DFT results

When strontium hafnium oxide (space group Pnma) is calculated with optB86b-vdW, the volume is 13.7 Å³/atom.
We ran rev-vdW-DF2 on HfAu (space group P4/nmm) and found that its formation energy is -0.57 eV/atom.